α-Al2O3 (R-3c), Ca on Al's site next to interstitial Cu, in its lowest form at each charge by HSE06 (remark: not checked against measurements) → change in formation energy at a hydrostatic volume change of -1.5% (charge 0) 541 meV, change in formation energy at a hydrostatic volume change of +1.5% (charge 0) -529 meV, change in formation energy at -2% biaxial strain in the (001) plane (charge 0) 1213 meV, change in formation energy at +2% biaxial strain in the (001) plane (charge 0) -1177 meV, change in formation energy at -1% strain under uniaxial stress along [100] in the most favourable orientation (charge 0) 207 meV, change in formation energy at +1% strain under uniaxial stress along [100] in the most favourable orientation (charge 0) -213 meV